First-principles data

| Compound | System | Functional | Remark | Result |
|---|---|---|---|---|
| zinc-blende Si0.5Ge0.5 | P(Si)-B(Ge) pair, an ordered alloy, charge 0, C3v symmetry, local vibrational mode: the 2nd highest of 5 | RPBE at r²SCAN's lattice | - | harmonic wavenumber for a supercell of 64 lattice sites with single-k-point sampling 549 cm-1 |
| amorphous HfO2 surface with 6.7 OH groups per nm² | band of the O-H stretch of OH bonded to two Hf (the lower in wavenumber of 2 such; one mode per cell) at the reacting site before the step O-H* + O-HfCl3* → (O)2HfCl2* + HCl (earlier: HfCl4 binds at O-H and loses Cl as HCl), 1.2 nm² cell | DFT (PBEsol) | such values missed their lab check in r2SCAN+rVV10; one small patch, and a learned potential made the glass | band position (harmonic approximation) 3632 cm-1 |
| (2×1)-reconstructed Si(100) surface with each dimer atom capped by a single H | band of the C-H stretch of CH bonded to two C (2 modes per cell) at the reacting site after the step Si-H* + Ir(acac)3 → Si-Ir(acac)2* + Hacac, 1.2 nm² cell | DFT (PBEsol) | the product may have lower forms | intensity-weighted band center in the harmonic approximation 3106 cm-1 |
| pristine Ir(111) | band of the symmetric Ir-Si stretch of Si bonded to two C and two Ir (mixed with the skeletal bend at Si bonded to two C and two Ir; one mode per cell) at the reacting site after the step SiMe3* → SiMe2* + Me* (earlier: SiMe3(NMe2) dissociates at its bond to NMe2), 1.0 nm² cell | r²SCAN+rVV10 | such values missed their lab check in r2SCAN+rVV10; the product may have lower forms | band position (harmonic approximation) 343 cm-1; harmonic band position after H → D exchange 319 cm-1 |